r2SCAN+D4 run on (C2NCl3)2(Cl2) [C2/m] finished: E_f = 0.1 eV atom⁻¹
rev-vdW-DF2 run on SrGe2Br6 [R3] finished: volume per atom = 33 Å³/atom
r²SCAN run on CuScTe2 [P3m1] finished: E_f = -0.9 eV atom⁻¹
r²SCAN run on PbCdOCl2 [Pnma] finished: E_f = -1.3 eV atom⁻¹
PBE0 run on CaF3Li [R3c] finished: computed energy gap = 10.2 eV
r2SCAN+U+rVV10 run on K2MnO4 [C2/m] finished: density ρ = 2.90 g/cm^3, energy relative to the most stable decomposition products = 17 meV per atom [lab value: K2MnO4 (Pnma): density = 2.8 g/cm³ (296 K)]
r2SCAN+U run on CoK2O3 [Cmce] finished: density ρ = 3.02 g/cm^3, energy relative to the most stable decomposition products = -14 meV per atom
r²SCAN run on U2B2N [P-6m2] finished: density ρ = 13.72 g/cm^3, energy relative to the most stable decomposition products = 178 meV per atom, E_coh = 6.41 eV atom⁻¹, DOS at EF = 0.65 per eV per atom